Calculated properties

Calculations on AsCuLi (space group F4̄3m, no. 216) with phonons alone in r²SCAN, at 300 K yield an electronic mean free path ℓ at T = 300 K calculated with r²SCAN of 9.8 nm.
With phonons alone in r²SCAN, at 300 K, we obtain for Au₂InSb (space group P6̄m2, no. 187) an electronic mean free path ℓ at T = 300 K calculated with r²SCAN of 8.7 nm.
With phonons alone in r²SCAN, at 300 K, we obtain for InNSc₂ (space group P6₃/mmc, no. 194) an electronic mean free path ℓ at T = 300 K calculated with r²SCAN of 6.6 nm.
With phonons alone in r²SCAN, at 300 K, we obtain for AuDy₂Ir (space group Fm3̄m, no. 225) an electronic mean free path ℓ at T = 300 K calculated with r²SCAN of 8.4 nm.
Calculations on GaPt (space group P2₁3, no. 198) with phonons alone in r²SCAN, at 300 K yield an electronic mean free path ℓ at T = 300 K calculated with r²SCAN of 10.3 nm.
Calculations on B₃CdHfLi (space group P3̄m1, no. 164) with phonons alone in r²SCAN, at 300 K yield an electronic mean free path ℓ at T = 300 K calculated with r²SCAN of 11.4 nm.
Calculations on Nb₆RbS₈ (space group P6̄, no. 174) with phonons alone in r²SCAN, at 300 K yield an electronic mean free path ℓ at T = 300 K calculated with r²SCAN of 3.3 nm.
With phonons alone in r²SCAN, at 300 K, we obtain for Ni2BeZn (space group P4/mmm) an electronic mean free path ℓ at T = 300 K calculated with r²SCAN of 23.3 nm.